DFT-r2SCAN gives delta-AuSn (P6_3/mmc) an atomisation energy per atom of 3.44 eV per atom.
r2SCAN+rVV10 gives triclinic InP2Se6Tl (P-1) an atomisation energy per atom of 3.20 eV per atom.
In experiments on SnTe (Fm-3m), the cohesive energy is 568 kJ/mol (heats of formation). r2SCAN+rVV10 gives NaCl-type tin monotelluride an atomisation energy per atom of 3.27 eV per atom.
diffusion Monte Carlo predicts that orthorhombic beryllium aluminum oxide (Pnma) (on the r2SCAN structure) has an atomisation energy per atom of 6.37 eV per atom.
DFT-r2SCAN predicts that monoclinic GeK4P4S12 (C2/c) has an atomisation energy per atom of 3.47 eV per atom.
diffusion Monte Carlo predicts that geikielite (magnesium metatitanate) (R-3) (on the r2SCAN structure) has an atomisation energy per atom of 6.04 eV per atom.
DFT-r2SCAN gives tetragonal MnNi (P4/mmm) an atomisation energy per atom of 4.22 eV per atom.
DFT-r2SCAN predicts that ilmenite-type sodium bismuthate(V) has an atomisation energy per atom of 3.65 eV per atom.
In experiments on Ir2S3 (Pbcn), the cohesive energy is 5.06 eV per atom. DFT-r2SCAN predicts that Ir2S3 (Pbcn) has an atomisation energy per atom of 5.11 eV per atom.
In experiments on PbO2 (P42/mnm), the cohesive energy is 970.7 kJ/mol (standard enthalpy of atomisation at 298 K). DFT-r2SCAN predicts that plattnerite (lead(IV) oxide) has an atomisation energy per atom of 3.80 eV per atom.
DFT-r2SCAN gives hexagonal GeMn3 (P6_3/mmc) an atomisation energy per atom of 3.51 eV per atom.
r2SCAN+rVV10 gives orthorhombic Ga2Ru (Fddd) an atomisation energy per atom of 4.71 eV per atom.
DFT-r2SCAN gives chalcopyrite magnesium silicon diphosphide (I-42d) an atomisation energy per atom of 3.81 eV per atom.
DFT-r2SCAN gives GGG garnet an atomisation energy per atom of 5.76 eV per atom.
Experimentally, GeSe (Pnma) has a cohesive energy of 642 kJ/mol (heats of formation). diffusion Monte Carlo gives alpha-germanium monoselenide (Pnma) (on the r2SCAN+rVV10 structure) an atomisation energy per atom of 3.40 eV per atom.
DFT-r2SCAN gives CsCl-type FeTi an atomisation energy per atom of 4.90 eV per atom.
In the lab, AuI (P42/ncm) shows a cohesive energy of 117.4 kcal/mol (298 K). diffusion Monte Carlo gives tetragonal gold monoiodide (P4_2/ncm) (on the r2SCAN+rVV10 structure) an atomisation energy per atom of 2.30 eV per atom.
r2SCAN+rVV10 predicts that delafossite copper(I) ferrite has an atomisation energy per atom of 4.93 eV per atom.
DFT-r2SCAN predicts that rhombohedral antimony arsenide (R3m) has an atomisation energy per atom of 2.71 eV per atom.
DFT-r2SCAN gives B19 PdTi (Pmma) an atomisation energy per atom of 4.94 eV per atom.
DFT-r2SCAN gives tetragonal Rh2SnV (I4/mmm) an atomisation energy per atom of 5.19 eV per atom.
DFT-r2SCAN predicts that hexagonal Mo3Ni2O8 (P6_3mc) has an atomisation energy per atom of 5.58 eV per atom.
In experiments on CuInSe2 (I-42d), the cohesive energy is 3.239 eV per atom (heat of atomization). r2SCAN+rVV10 predicts that chalcopyrite copper indium selenide has an atomisation energy per atom of 3.58 eV per atom.
DFT-r2SCAN gives YIG (yttrium iron garnet) an atomisation energy per atom of 6.04 eV per atom.